Simulation summary

## cobalt (P63/mmc), (0001) cleavage through a layer of interstitial C, Γ_C = 4.78 nm⁻² (1 per 4 primitive 2D cells), cell charge q = 0, cleaved between atomic planes spaced by 1.98 Å
RPBE on rescaled PBEsol geometries results
remark: not checked against measurements
change in unrelaxed cleavage energy per C atom with respect to the pristine crystal: 0.42 eV
ideal cleavage strength (rigid separation, estimated at the opening where the PBEsol stress peaks): 34.4 GPa
relative shift of the maximum traction from the pure-crystal value, estimated at the opening of maximum traction in PBEsol: 18.9 %